| compound | space group | case | functional | result |
|---|---|---|---|---|
| In2TeSe | Cm | -2.4% uniaxial strain along [100] | PBE+D3(BJ) | lattice parameter a 21.16 Å; unit-cell edge length b 4.215 Å; c 8.929 Å; density 5.653 g/cc; average nearest-neighbor distance ⟨d<sub>NN</sub>⟩ 2.719 Å; distance from indium to the closest atom in its first coordination shell 2.656 Å |
| Cd3Mg3S5Se | P3m1 | - | PBEsol | calculated energy gap 1.54 eV |
| AlSn<sub>2</sub>N | P6<sub>3</sub>/mmc, no. 194 | same cell size and shape as InSn<sub>2</sub>N | PBE | average nearest-neighbor distance ⟨d<sub>NN</sub>⟩ 2.671 Å; avg. NN distance at the Al site (12 neighbors) 3.428 Å |
| MnS | Cmc21 | -0.75% uniaxial strain along [100] | MACE-MPA-0 (machine-learned potential) | E<sub>strain</sub> 0.100 meV/atom; uniaxial normal stress (compression negative) -0.186 GPa |